Calculations on the dissociation of adsorbed CH₂CCHCH into adsorbed CHCHCCH and H on Ru(10-15) with harmonic transition-state theory on rev-vdW-DF2 (remark: this method missed its lab check on barriers) yield a log10 of the rate constant of the forward reaction in s⁻¹ at 200 °C of 8.9, a log10 of the rate constant of the forward reaction in s⁻¹ at 300 °C of 9.6, a log10 of the rate constant of the forward reaction in s⁻¹ at 400 °C of 10.1 and a log10(k_rev/s⁻¹) at 300 °C, per site at unit coverages of 5.7. With harmonic transition-state theory on rev-vdW-DF2, we obtain for the reaction Mo(CH3)Cl* → MoCl* + CH3* on Mo(110) (remark: this method missed its lab check on barriers) a log10 of the rate constant of the forward reaction in s⁻¹ at 200 °C of 4.1, a log10 of the rate constant of the forward reaction in s⁻¹ at 300 °C of 5.6, a log10 of the rate constant of the forward reaction in s⁻¹ at 400 °C of 6.6 and a log10(k_rev/s⁻¹) at 300 °C, per site at unit coverages of 6.3. Calculations on the reaction MoF₂* + H* → MoF* + HF* on Si-terminated tetragonal MoSi₂(112) with harmonic transition-state theory on rev-vdW-DF2 (remark: this method missed its lab check on barriers; the surface itself rearranges) yield a log10 of the forward rate constant in s⁻¹ at 200 °C, per site at unit coverages of 8.5, a log10 of the forward rate constant in s⁻¹ at 300 °C, per site at unit coverages of 9.4, a log10 of the forward rate constant in s⁻¹ at 400 °C, per site at unit coverages of 10.0 and a log10(k_rev/s⁻¹) at 300 °C, per site at unit coverages of 6.2. Calculations on the dissociation of adsorbed CH₂CC(O)CCHCHC into adsorbed CHCC(O)CCHCHC and H on Ir(111) with harmonic transition-state theory on rev-vdW-DF2 (remark: this method missed its lab check on barriers) yield a log10 of the rate constant of the forward reaction in s⁻¹ at 200 °C of 9.1, a log10 of the rate constant of the forward reaction in s⁻¹ at 300 °C of 9.8, a log10 of the rate constant of the forward reaction in s⁻¹ at 400 °C of 10.3 and a log10(k_rev/s⁻¹) at 300 °C, per site at unit coverages of 7.2. With harmonic transition-state theory on optB88-vdW//rev-vdW-DF2, we obtain for the reaction AlH3(N(CH3)3)* → AlH2(N(CH3)3)* + H* on Al/Ni-terminated NiAl(110) precovered with 3.2 CH2CHCH2 per nm² (slab cell with a surface area of 0.94 nm²) (remark: the same calculation in rev-vdW-DF2 missed its lab check on clean surfaces' barriers; may be too fast, as any rise to the separated fragments isn't counted) a log10 of the rate constant of the forward reaction in s⁻¹ at 200 °C of 11.3, a log10 of the rate constant of the forward reaction in s⁻¹ at 300 °C of 11.6, a log10 of the rate constant of the forward reaction in s⁻¹ at 400 °C of 11.8 and a base-10 logarithm of the reaction probability per incident gas molecule at 300 °C, if not blocked by the layer of 0.0. With harmonic transition-state theory on rev-vdW-DF2, we obtain for W(CH₃)₂* → W(CH₂)(CH₃)* + H* on the Si-terminated tetragonal WSi₂(112) surface (remark: this method missed its lab check on barriers; the barrier may be too low, as DFT didn't follow the whole path) a log10 of the rate constant of the forward reaction in s⁻¹ at 200 °C of 7.1, a log10 of the rate constant of the forward reaction in s⁻¹ at 300 °C of 8.2, a log10 of the rate constant of the forward reaction in s⁻¹ at 400 °C of 8.9 and a log10(k_rev/s⁻¹) at 300 °C, per site at unit coverages of 4.5. Calculations on the reaction SiH3Cl* → SiH2Cl* + H* on Si-terminated HfSi(210) (axes b < c < a) with harmonic transition-state theory on optB88-vdW//rev-vdW-DF2 (remark: the same calculation in rev-vdW-DF2 missed its lab check on barriers; it probably has a faster way to split) yield a log10 of the rate constant of the forward reaction in s⁻¹ at 200 °C of 11.5, a log10 of the rate constant of the forward reaction in s⁻¹ at 300 °C of 11.9, a log10 of the rate constant of the forward reaction in s⁻¹ at 400 °C of 12.1, a log10(k_rev/s⁻¹) at 300 °C, per site at unit coverages of 11.2 and a base-10 logarithm of the reactive sticking coefficient at 300 °C of 0.0. Calculations on the decomposition of surface-bound CO to surface-bound carbon and oxygen atoms on aluminum/iridium-terminated IrAl(110) with harmonic transition-state theory on optB88-vdW//rev-vdW-DF2 (remark: the same calculation in rev-vdW-DF2 missed its lab check on barriers) yield a log10 of the rate constant of the forward reaction in s⁻¹ at 200 °C of -17.2, a log10 of the rate constant of the forward reaction in s⁻¹ at 300 °C of -12.1, a log10 of the rate constant of the forward reaction in s⁻¹ at 400 °C of -8.5, a log10(k_rev/s⁻¹) at 300 °C, per site at unit coverages of 0.9 and a base-10 logarithm of the reactive sticking coefficient at 300 °C of -10.0. Calculations on CCN* → CN* + C* on Al-terminated Al₃Ta(110) with harmonic transition-state theory on r2SCAN+rVV10//rev-vdW-DF2 (remark: the same calculation in rev-vdW-DF2 missed its lab check on barriers; the saddle has no imaginary mode on a rigid slab; the barrier may be too low, as DFT didn't follow the whole path) yield a log10 of the rate constant of the forward reaction in s⁻¹ at 200 °C of -9.8, a log10 of the rate constant of the forward reaction in s⁻¹ at 300 °C of -5.9, a log10 of the rate constant of the forward reaction in s⁻¹ at 400 °C of -3.1 and a log10(k_rev/s⁻¹) at 300 °C, per site at unit coverages of 5.1. With harmonic transition-state theory on rev-vdW-DF2, we obtain for the splitting of surface-bound SiH₂SiH₂ into 2 surface-bound SiH₂ fragments on silicon-terminated TaSi₂(10-12) (remark: this method missed its lab check on barriers; an adsorbate has partly split) a log10 of the rate constant of the forward reaction in s⁻¹ at 200 °C of 9.8, a log10 of the rate constant of the forward reaction in s⁻¹ at 300 °C of 10.3 and a log10 of the rate constant of the forward reaction in s⁻¹ at 400 °C of 10.6. Calculations on the CHCCH* fragmentation step giving CHC* + CH* on an Rh(111) slab with harmonic transition-state theory on optB88-vdW//rev-vdW-DF2 (remark: the same calculation in rev-vdW-DF2 missed its lab check on barriers) yield a log10 of the rate constant of the forward reaction in s⁻¹ at 200 °C of -0.6, a log10 of the rate constant of the forward reaction in s⁻¹ at 300 °C of 1.9, a log10 of the rate constant of the forward reaction in s⁻¹ at 400 °C of 3.6 and a log10(k_rev/s⁻¹) at 300 °C, per site at unit coverages of 1.6. Calculations on Co(PF₃)₄(ads) → Co(PF₃)₃(ads) + PF₃(ads) on mixed-terminated (Al/Co) CoAl(110) with harmonic transition-state theory on RPBE//rev-vdW-DF2 yield a log10 of the rate constant of the forward reaction in s⁻¹ at 200 °C of 13.0, a log10 of the rate constant of the forward reaction in s⁻¹ at 300 °C of 13.1, a log10 of the rate constant of the forward reaction in s⁻¹ at 400 °C of 13.1 and a log10(k_rev/s⁻¹) at 300 °C, per site at unit coverages of -5.7.